Computed values

compound, space group, system, method, remark, result
hafnium titanium iridium silicide (HfTi₂IrSi₄), Pm, (001) plane strained biaxially by +3%, PBEsol, -, density of states N(E) averaged over approximately E_F ± 0.2 eV 0.514 states/eV per atom; total energy per atom referenced to zero strain 18.68 meV per atom; avg. in-plane stress (+ = tension) 6.757 GPa
Ti5CoSb9, P4/n, -, PBE, -, a-axis lattice constant 8.690 Å; c-axis length 8.377 Å
GaAsP₂Se₆, P2₁, (100) plane strained biaxially by +1%, PBEsol, -, maximum first-shell bond length around selenium 2.530 Å; strain perpendicular to the (100) plane -0.369 %
In, Im-3m, -, PBEsol, -, density of states N(E) averaged over approximately E_F ± 0.2 eV 0.454 states/eV per atom; ⟨v_F⟩ 15.37 10⁵ m/s
calcium magnesium silicide (CaMgSi), Pnma, -, PET-OMat-S+D3(BJ) (machine-learned potential), without LO-TO splitting, ω_max(Γ) 308 cm-1
sodium tantalum niobium oxide (Na₂TaNbO₆), P4/mmm, strained +2.25% in shear between [001] and [100], PBEsol, -, average nearest-neighbour interatomic distance 2.126 Å; minimum first-shell coordination distance d_min of Ta 1.973 Å; maximum first-shell bond length around tantalum 1.977 Å
zinc-blende AlP, -, "uniaxially strained by -4.5% along [110], zero transverse strain", PET-OMat-S (machine-learned potential), -, minimum optical phonon frequency ω_min at the Γ point (imaginary modes negative) 443.9 cm-1
CuAu-ordered InGaSb2, P-4m2, -, PET-OMAD-S (machine-learned potential), -, bulk modulus K 42 GPa